## Mn_5 cluster adsorbed on Ta(110), most favorable stacked or standing-up configuration
r2SCAN+rVV10 results
minimum intra-cluster Mn-Mn bond length: 2.60 angstrom
shortest distance to a surface Ta atom: 2.60 angstrom
sum of the Bader charges of the cluster atoms: -0.27 e
sum of the Hirshfeld spin moments of the cluster atoms: 11.6 μ_B
adhesion energy from a single-point free-cluster reference at the supported geometry (positive if bound): 11.02 eV

## Mn_5 on TiN(111):O, with O in all sites of the next N layer, most stable of the structures adsorbed flat
r2SCAN+rVV10 results
remark: an idealized termination
minimum intra-cluster Mn-Mn bond length: 2.89 angstrom
shortest distance to a surface O atom: 2.06 angstrom
sum of the Bader charges of the cluster atoms: 4.39 e
sum of the Hirshfeld spin moments of the cluster atoms: 4.8 μ_B
adhesion energy from a single-point free-cluster reference at the supported geometry (positive if bound): 9.59 eV